Formula	Case	Functional	Remark	Result
the aqueous cleavage of the Ge-Ge bond of Ge(GeH3)2(OH)-GeH3 (a cluster model of germanium) by water (helped by NH3)	3 further explicit waters, etchant at 1 mol/L, associative path	ωB97M-V/C-PCM//B3LYP-D4	this method missed its lab check; in ωB97M-V/SMD it lies below a neighboring minimum, so is no barrier from that side	free energy of TS1 (Ge–O formation with H transfer) relative to the isolated reactants at 25 °C 55.1 kJ mol⁻¹
Ge(111) capped by a monolayer of Br, one on each topmost Ge	etch step (*Ge)3GeBr + NH3(g) → (*Ge)3Ge(NH2) + HBr(g) (NH3 replacing Br), 1.25 nm² supercell	HSE06-D3(BJ)//r2SCAN+rVV10	r2SCAN+rVV10 missed its lab check on barriers; a higher saddle may lie on the way; other bonds change too	intrinsic activation energy (relative to the adsorbed reactant) 1.01 eV; relative energy of the transition state, with the separated reactants as zero 0.86 eV; reverse activation barrier relative to the adsorbed products 0.36 eV; highest overall barrier between any state and a later state, with the desorption step counted 1.04 eV